When the reaction SiH2Cl2(g) → SiH2Cl* + Cl* (dissociative adsorption) at the two atoms of one dimer (bare Ge and bare Ge) on otherwise H-terminated Si(001)-(2×1) (2.36 nm² cell) is calculated with r²SCAN+rVV10, the TS distance between the Si and Ge atoms that become bonded is 2.65 Å, the TS distance between the Cl and Ge atoms that become bonded is 2.40 Å, the R(Si-Cl) in the transition-state geometry, bond broken is 2.32 Å and the lower bound on the TS imaginary frequency is 85 1/cm.
When the reaction SiH4(g) + H* → SiH3* + H2(g) (exchange with a surface group; the molecule's Si atom gives one of its own H atoms to the leaving group, and takes the surface's) at a surface Ge atom on H-covered Ge(001)-2×1 (2.56 nm² cell) is calculated with r²SCAN+rVV10, the TS distance between the Si and Ge atoms that become bonded is 3.71 Å, the TS distance between the Si and H atoms that become bonded is 2.83 Å, the TS distance between the two H atoms that become bonded is 1.15 Å, the TS bond length of the shorter of the two Si–H bonds that are cleaved is 1.52 Å, the R(Si-H) in the transition-state geometry, longer of the two bonds broken is 1.65 Å and the R(Ge-H) in the transition-state geometry, bond broken is 1.54 Å.